{"formula": "Te2Se", "sg": "R3m, rhombohedral", "xc": "r2SCAN+rVV10", "hole effective mass in the ab plane [m0]": 0.37, "hole effective mass along [001] [m0]": 0.52}